Computed values

cubic NbIr7 (No. 225), lattice fixed to that of ZrIr7; r²SCAN; electron-phonon coupling parameter 0.577; electronic MFP λe (T = 300 K) 5.820 nm
trigonal CsScBiH (No. 156); PET-MAD-S 1.6 (machine-learned potential); enthalpy of formation -0.5 eV atom⁻¹